Q: What does r²SCAN give for the 193Ir Mössbauer spectrum of V2Ir3Al in P4/mmm?
A: The mean isomer shift against Ir metal is 0.86 mm/s.

Q: What does r²SCAN give for LaNi2Pt in R-3m?
A: The plasma frequency is 4.51 eV, the rms Fermi velocity is 4.10 ×10⁵ m/s, the resistivity times mean free path is 10.5 ×10⁻¹⁶ Ω m², the lowest plasma frequency is 2.71 eV, the highest plasma frequency is 5.18 eV and the resistivity times mean free path along best axis is 7.89 ×10⁻¹⁶ Ω m².

Q: What does r2SCAN+U give for MnRhSnO6 in P42nm?
A: The hole mass (in the ab plane) is 3.1 m_e and the hole mass (along c) is 15 m_e.

Q: What does r²SCAN give for Zr4RhBi2 in I4/mcm?
A: The field gradient Vzz (Zr) is 5.78 ×10²¹ V/m², the field gradient's asymmetry (Zr) is 0.01, the quadrupole coupling size (Zr) is 24.6 MHz, the highest NQR line (Zr) is 7.38 MHz, the field gradient Vzz (Rh) is -0.60 ×10²¹ V/m² and the field gradient's asymmetry (Rh) is 0.00.

Task: estimate the r²SCAN result for Zr2AlSi2 in Immm (remark: metallic, and in good metals electrons carry most of the heat).
Answer: electronic thermal conductivity by Wiedemann Franz at 300 K 32 W/(m K), bulk over shear modulus 1.63, longitudinal sound speed 7.03 km/s, transverse sound speed 4.08 km/s, mean sound speed 4.53 km/s, Debye temperature 523 K and minimum lattice thermal conductivity 1.3 W/(m K)

Task: estimate the r²SCAN result for SrAu2 in Imma.
Answer: unscreened plasma energy of free electrons 4.73 eV, least unscreened plasma energy over polarisations 3.92 eV, lowest plasmon 7.24 eV, sunlight absorbed by an opaque piece 46 %, daylight through a 10 nm film 35 % and width of hyperbolic range 0.00 eV

Q: What does GW (G0W0@r2SCAN) give for Ag6SeSF2 in P1?
A: The calculated band gap is 1.35 eV.

Task: estimate the r2SCAN shifted to the HSE06 gap result for Rb2TbHoO4 in P2/m.
Answer: refractive index at 589 nm (perpendicular to the ab plane) 1.82, refractive index at 589 nm (along b) 1.88 and refractive index at 589 nm (along a) 1.88